Crystal; Space group; Method; Field gradient Vzz (Sr) [×10²¹ V/m²]; Field gradient's asymmetry (Sr); Quadrupole coupling size (Sr) [MHz]; Highest NQR line (Sr) [MHz]; Field gradient Vzz (Zn) [×10²¹ V/m²]; Field gradient's asymmetry (Zn)
strontium zinc germanide (Sr₂ZnGe₃); P6₃/mmc; DFT-r2SCAN; 0.95; 0.00; 7.00; 1.17; 11.5; 0.00